DFT results

## non-crystalline Ga-Zn oxide of metal composition Ga:Zn = 1:2, H atom (neighbours Ga at 1.67 Å (which has 4 O), Zn at 1.75 Å (3 O); nearest O at 2.75 and 2.92 Å) at an O vacancy holding one H (charge 0; as H on metal; the missing O was bonded to 2 Ga and 1 Zn; nearest metals Zn at 1.7 Å, Ga at 2.1 Å, Ga at 2.1 Å, Ga at 3.4 Å and Zn at 3.4 Å)
HSE06 on r²SCAN geometries results
remark: not checked against measurements; a learned potential made the glass; it may ionize in a larger cell; this form is never the stable one in HSE06
isotropic ¹H HFCC: 47.1 MHz
¹H hyperfine coupling tensor principal component (smallest in magnitude): 37.9 MHz
¹H hyperfine coupling tensor principal component (intermediate in magnitude): 39.4 MHz
principal hyperfine parameter Aii of ¹H (largest in magnitude): 64.0 MHz